Computed values

amorphous Si3N4 with 4.3 NH2 and 4.3 NH per nm², reaction Ru(tmm)(CO)3 → Ru(tmm)(CO)2* + CO (Ru(tmm)(CO)3 = tricarbonyl(trimethylenemethane)ruthenium) at a full inhibitor layer of trichloro(propyl)silane (bound by Si(nPr)Cl3 + H* → SiC3H7Cl2* + HCl; 2.6 per nm²), less one molecule per cell,, 1.16 nm² cell by ωB97M-V//r²SCAN+rVV10 (remark: not checked against measurements; an unconfirmed saddle; its edge-sharing tetrahedra may be unusually reactive; one patch of a glass that a learned potential made; the slab has a lower form) -> apparent activation energy relative to the separated reactants 1.26 eV, barrier height measured from the adsorbed state 1.84 eV, ΔE‡ shift of the TS level by the inhibitor (inhibited − uninhibited, best site on each) 0.41 eV
bare Ru(0001), reaction HfCp(NMe2)3 → C11H22HfN3* + H* (by C-H scission; HfCp(NMe2)3 = (cyclopentadienyl)tris(dimethylamido)hafnium) at a full inhibitor layer of benzaldehyde (bound by benzaldehyde → C7H5O* + ½ H2; 2.5 per nm²), 1.57 nm² cell by optB88-vdW//r²SCAN+rVV10 (remark: not checked against measurements) -> apparent activation energy relative to the separated reactants 0.17 eV, barrier height measured from the adsorbed state 1.35 eV, ΔE‡ shift of the TS level by the inhibitor (inhibited − uninhibited, best site on each) 2.35 eV
a-Al2O3 slab with 7.2 surface OH per nm², reaction MoCl5 → MoCl4* + Cl* at a full inhibitor layer of ethanol (bound by EtOH + OH* → C2H5O* + H2O; 5.4 per nm²), less one molecule per cell,, cell footprint 1.11 nm² by r²SCAN+rVV10 (remark: not checked against measurements; from a constrained structure, not a true saddle; one patch of a glass that a learned potential made; the slab has a lower form; the true top may be higher) -> apparent activation energy relative to the separated reactants 1.09 eV, barrier height measured from the adsorbed state 2.03 eV, ΔE‡ shift of the TS level by the inhibitor (inhibited − uninhibited, best site on each) 2.85 eV
a-SiO2 slab with 4.1 surface OH per nm², reaction Ru(tmm)(CO)3 → Ru(tmm)(CO)2* + CO (Ru(tmm)(CO)3 = tricarbonyl(trimethylenemethane)ruthenium) at a full inhibitor layer of pivalic acid (bound by tBuCOOH + OH* → C5H9O2* + H2O; 2.8 per nm²), cell footprint 1.45 nm² by ωB97M-V//r²SCAN+rVV10 (remark: not checked against measurements; one patch of a glass that a learned potential made; the slab has a lower form) -> apparent activation energy relative to the separated reactants 1.58 eV, barrier height measured from the adsorbed state 2.31 eV, ΔE‡ shift of the TS level by the inhibitor (inhibited − uninhibited, best site on each) 0.74 eV, ΔEr for forming the adsorbed products from the non-interacting reactants 1.25 eV, overall reaction energy, separated reactants to separated products 1.21 eV
amorphous Ta2O5 with 4.7 OH per nm², reaction O-H* + Hf(NMe2)4 → O-Hf(NMe2)3* + HNMe2 (Hf(NMe2)4 = tetrakis(dimethylamido)hafnium) at a full inhibitor layer of aniline (bound by aniline + OH* → C6H6N* + H2O; 3.9 per nm²), less one molecule per cell,, 1.27 nm² cell by r²SCAN+rVV10 (remark: not checked against measurements; from a constrained structure, not a true saddle; one patch of a glass that a learned potential made; the slab has a lower form; the top may be a constrained point on the way into the layer) -> apparent activation energy relative to the separated reactants -0.75 eV
bare Mo(110) slab, reaction [CH3S]* + MoO2Cl2 → Cl* + [CH3S]MoO2Cl at a full inhibitor layer of methanethiol (bound by MeSH → CH3S* + ½ H2; 7.8 per nm²), cell footprint 1.54 nm² by rev-vdW-DF2//r²SCAN+rVV10 (remark: not checked against measurements; an unconfirmed saddle) -> apparent activation energy relative to the separated reactants 0.86 eV
bare TiN(100) slab, reaction MoOCl4 → MoOCl3* + Cl* at a full inhibitor layer of butylphosphonic acid (bound by BuPO3H2 → PC4H10O3* + ½ H2; 5.6 per nm²), cell footprint 1.78 nm² by rev-vdW-DF2//r²SCAN+rVV10 (remark: not checked against measurements; a surface atom is drawn up, over an unknown barrier; from a constrained structure, not a true saddle; its electronic state is in doubt) -> apparent activation energy relative to the separated reactants 5.17 eV, ΔE‡ shift of the TS level by the inhibitor (inhibited − uninhibited, best site on each) 9.64 eV
bare W(110) slab, reaction [S]* + MoCl5 → Cl* + [S]MoCl4* at a full inhibitor layer of benzenethiol (bound by PhSH → C6H5* + S* + ½ H2; 2.0 per nm²), cell footprint 1.48 nm² by rev-vdW-DF2//r²SCAN+rVV10 (remark: not checked against measurements; from a constrained structure, not a true saddle) -> apparent activation energy relative to the separated reactants -1.06 eV, barrier height measured from the adsorbed state 0.77 eV
Si28B6P4O75 model of BPSG with three B and two P for every 14 Si, reaction P-O + H2 → P-H + H-O of one molecule with one P-O bond, attack on P in one PO4 unit, breaking a representative 1.56 Å bond to the O that bridges 1 P and 1 Si at 143° by r²SCAN+rVV10 (remark: barely checked against measurements; the glass is a bond-switching model; other bonds change too; probably about 0.2 eV too low, to judge by coupled cluster on molecules; the highest of 2 saddles; the H passes by way of another atom; a higher saddle may lie on the way) -> energy of the activated complex relative to the free gas and the bare glass 2.15 eV, barrier to reaction from the molecule's energetically most favourable state beside the bond 1.88 eV
hydrogenated amorphous silicon carbonitride (SiCN:H) with 21% H (modelled as Si46N32C26H28), reaction Si-H + NH3 → Si-NH2 + H2 of one molecule with one Si-H bond, lowest found in a search over such bonds by PBE0-D3(BJ) on r²SCAN+rVV10 geometries (remark: barely checked against measurements; the glass is a bond-switching model; this glass's gap and easiest reactions may be those of defects; probably about 0.2 eV too low, to judge by coupled cluster on molecules) -> energy of the activated complex relative to the free gas and the bare glass 0.47 eV
bare Cu(111) slab, reaction Ru(dmbd)(CO)3 → Ru(dmbd)(CO)2* + CO* (Ru(dmbd)(CO)3 = tricarbonyl(2,3-dimethylbutadiene)ruthenium) at a full inhibitor layer of pyridine (bound by pyridine → C5H4N* + ½ H2; 4.7 per nm²), cell footprint 1.48 nm² by r²SCAN+rVV10 (remark: not checked against measurements; from a constrained structure, not a true saddle) -> apparent activation energy relative to the separated reactants 2.96 eV, barrier height measured from the adsorbed state 3.48 eV
amorphous SiO2 with one OH group per six Si atoms (Si36O75H6 model), reaction Si-O + NH3 → Si-NH2 + H-O of one molecule with one Si-O bond, one site picked for a low-lying product, d(Si–O) = 1.62 Å, ∠Si–O–Si = 152°, attacked Si bound to 4 O, leaving O to 2 Si by PBE0-D3(BJ) on r²SCAN+rVV10 geometries (remark: barely checked against measurements; the glass is a bond-switching model; probably about 0.2 eV too low, to judge by coupled cluster on molecules) -> energy of the activated complex relative to the free gas and the bare glass 0.65 eV, barrier to reaction from the molecule's energetically most favourable state beside the bond 1.42 eV